Computed values

We ran DFT-LDA on a film, in (10-10) orientation, of VP (about 8 Å thick, with S for the outermost P) (remark: doubtful) and found that its total magnetic moment per atom is 0.00 μ_B/atom.

When the (110) MoGeSi surface (I4mm) (11.5 Å film) is calculated with revPBE (remark: doubtful: it includes the strain energy of another functional's geometry), the surface energy γ is 1.81 J/m2.

When Cu2CdSn (P-6m2) is calculated with GGA-PBE (remark: without LO-TO splitting), the ω_max(Γ) is 226 cm⁻¹.

We ran GGA-PBE on the (010) PbMgS2 surface (Pmmn) (8.5 Å film) and found that its IP is 4.61 eV.

We ran LAK on zircon-type VBiO4 and found that its formation energy per atom is -2.21 eV atom⁻¹.

We ran DFT-LDA on the (11-20) AlYO3 surface (R-3c) (10.5 Å film) and found that its electron affinity (EA) is 2.88 eV.

We ran GGA-PBE on Cd_Bi (site 2 of 2) in a sheet of GeBi2Te4 (1 in 8) (remark: doubtful: it includes the strain energy of another functional's geometry) and found that its substitutional energy is 0.14 eV.

We ran GGA-PBE on the (100) surface of InGa2As3 (I-4m2) (8.3 Å film) and found that its electron affinity (EA) is 3.99 eV.